[r2SCAN+rVV10] β-Si₃N₄(0001) functionalized with 6.0 NH₂ and 6.0 NH per square nanometer, reaction N-H* + Ti(C5Me5)(OMe)3 → N-Ti(C5Me5)(OMe)2* + MeOH (first ligand exchange), 1.50 nm² cell: length of the new Ti-N bond in the product = 1.96 Å